Compound  Symmetry  Method  Remark  D(E) averaged from about 0.2 eV below to about 0.2 eV above E_F [states/eV per atom]  ⟨v_F⟩ [10⁵ m/s]
L12 LaPb3  #221  GGA-PBEsol  doubtful: the k-mesh, or the interpolation on it, may be too coarse  0.699  4.961